DFT results

At the r²SCAN level, an O atom (bonded to 1 In and 2 Ga; 2.95 Å from the defect) at an O vacancy holding one H (charge +1; as H on metal; the missing O was bonded to 1 In, 1 Ga and 1 Zn; nearest metals Ga at 1.6 Å, Zn at 2.1 Å, In at 2.5 Å, Zn at 3.0 Å and In at 3.6 Å) in underdense amorphous InGaZnO4 of density 5.24 g/cm³ (remark: such values missed their lab check; a learned potential made the glass) shows a ¹⁷O quadrupole coupling constant (C_Q) of 6.02 MHz and a quadrupole asymmetry parameter η of 0.32.